{"compound": "an N dangling bond (backed by two Si) near the interface of Si3N4 on Si(001)", "system": "0.1 Å into the amorphous Si3N4 from interface 2", "method": "DFT-r2SCAN", "remark": "one site in one model; the glass itself may hold the carrier; the same calculation in HSE06 missed its lab check", "transition level above valence band of Si (0/-1) [eV]": 0.00}
{"compound": "non-crystalline HfO2 with 6.7 surface OH groups per square nanometer", "system": "reaction C4H10O3P* + H* → BuPO3H2 at a full inhibitor layer of butylphosphonic acid (bound by BuPO3H2 + OH* → PC4H10O3* + H2O; 3.3 per nm²), surface cell area 1.19 nm²", "method": "transition-state theory on rev-vdW-DF2//r2SCAN+rVV10", "remark": "r2SCAN+rVV10 missed its lab check on layers' densities and losses; an unconfirmed saddle; one patch of a glass that a learned potential made; other bonds change too; the loss may only thin the layer; with estimated vibrations", "log10 of the net rate per site in s⁻¹, ignoring competing reactions (150 °C)": -20.0, "log10 of the net rate per site in s⁻¹, ignoring competing reactions (250 °C)": -12.1, "log10 of the net rate per site in s⁻¹, ignoring competing reactions (350 °C)": -6.8, "log10 of the net rate per site in s⁻¹, ignoring competing reactions (450 °C)": -2.9}
{"compound": "clean TiN(100)", "system": "reaction [C4H9S]* + MoCp2H2 → H* + [C4H9S]MoH(C5H5)2 (MoCp2H2 = bis(cyclopentadienyl)dihydridomolybdenum) at a full inhibitor layer of butanethiol (bound by BuSH → C4H9S* + ½ H2; 5.6 per nm²), lateral cell area 1.78 nm², under 10 Pa of gas", "method": "transition-state theory on r2SCAN+rVV10", "remark": "not checked against measurements; from a constrained structure, not a true saddle; the reference layer relaxed to a lower form; with estimated vibrations", "Arrhenius activation energy of the reaction from the adsorbed state (250 °C) [eV]": 4.44, "log10 of the prefactor of the reaction from the adsorbed state in s⁻¹ (250 °C)": 12.3, "log10 of the rate constant of the reaction from the adsorbed state in s⁻¹ (250 °C)": -30.5, "log10 of the reaction probability per collision (250 °C)": -44.9}
{"compound": "gas-phase oxidative addition IrCp + Si2H6 → Ir(SiH3)2Cp", "method": "PBE0-D3(BJ)//ωB97X-D3(BJ)", "remark": "the same calculation in ωB97M-V missed its lab check on transition metals' reaction enthalpies; strong spin-orbit coupling is left out", "reaction enthalpy at 298 K [kJ/mol]": -348.0}